[HSE06 hybrid DFT] 4H-SiC, interstitial oxygen, 4H polytype, charge -1, spin 1/2, about Cs symmetry, nucleus: C with 4 Si at 1.86 to 1.87 Å, 1.86 Å from the atom with the most spin, mean of 2 alike (remark: this charge is never the stable one; probably depends on the cell's size): isotropic ¹³C hyperfine coupling a = 32.7 MHz, axial ¹³C hyperfine coupling b (A∥ = a + 2b) = 0.81 MHz, net spin on the atom (in its Voronoi cell) = 0.028 electrons, net s spin on the atom (in its PAW sphere) = 0.004 electrons
[transition-state theory on PBEsol with r2SCAN+rVV10's prefactor] a single W adatom on W(110) with Ga in a quarter of its top layer (remark: not checked against measurements; the added element's arrangement is assumed; the prefactor is assumed, and may be tenfold off): rate per path of exchange with a surface atom (25 °C) = 4.6e-16 s⁻¹, rate per path of exchange with a surface atom (100 °C) = 1.6e-10 s⁻¹, rate per path of exchange with a surface atom (250 °C) = 0.00033 s⁻¹, rate per path of exchange with a surface atom (400 °C) = 1.0 s⁻¹
[PBEsol on rescaled r2SCAN geometries] Cu in Fm-3m, no. 225, Ta-Cl complex formed by replacing two Cu atoms with one Ta and one Cl, d = 4.96 Å vs 5.05 Å on the ideal lattice, 1 host neighbor in common, 108-site cell (remark: the same calculation in r2SCAN missed its lab check on indium's pairs in Cu and Ag; the interaction reaches far, so further shells and periodic images may matter): binding energy (positive if they attract) = 0.110 eV
[optB88-vdW//rev-vdW-DF2] the reaction Ru(PF3)* → Ru* + PF3* on Al-terminated RuAl(100) (remark: this method puts whole depositions too far uphill; an adsorbate has partly split): reaction energy (each species adsorbed separately) = -0.02 eV
[rev-vdW-DF2] CCCCC on Si-terminated C54-TiSi2(111): shortest bond from adsorbate C to surface Si = 1.87 Å, shortest bond from adsorbate C to surface Ti = 2.15 Å, longest C-C bond length within the adsorbate = 1.47 Å
[harmonic transition-state theory on rev-vdW-DF2] reaction Ru(hfac)2* → Ru(hfac)* + hfac* on Ru(0001), hfac: hexafluoroacetylacetonate (remark: this method missed its lab check on barriers): log10 of the forward rate constant in s⁻¹ (200 °C) = 3.5, log10 of the forward rate constant in s⁻¹ (300 °C) = 5.4, log10 of the forward rate constant in s⁻¹ (400 °C) = 6.7, log10 of the backward rate constant in s⁻¹ (300 °C, per site at unit coverages) = 8.0
[r2SCAN+rVV10] silicon-rich hydrogenated amorphous silicon nitride (SiN:H) with 13% H (modelled as Si52N56H16), reaction Si-N + H2O → Si-OH + H-N of one molecule with one Si-N bond, at one 1.81 Å bond picked for a low product, with the attacked Si bonded to 1 H, 2 N and 1 Si, and the leaving N to 3 Si at angles of 107° and 133° to the bond, in the product (remark: the glass is a bond-switching model): distance from the attacked Si to the leaving N = 3.25 Å, distance from the attacked Si to the molecule's O = 1.65 Å, distance from the molecule's O to the transferred H = 4.95 Å, distance from the leaving N to the transferred H = 1.03 Å
[DFT-LDA] rutile-phase TiO2 with 2 substitutional Ge on the Ti sublattice per 8-formula-unit supercell, single quasi-random configuration, unstressed, Imm2 (No. 44), undistorted rutile cell axes, a ≤ b (remark: the same calculation in PBEsol on the r2SCAN+rVV10 structure missed its lab check): optical permittivity along a = 6.62, optical permittivity along b = 6.62, optical permittivity along c = 7.69